Simulation summary

compound  symmetry  system  functional  valence band maximum below the vacuum level [eV]
Na2PtS2(010) slab  Immm  film thickness 9.9 Å  DFT-HSE06  5.35